Ca2Ag in #189
functional: BLYP
remark: doubtful: it includes the strain energy of another functional's geometry
energy relative to the I4/mcm structure: -17.50 meV/atom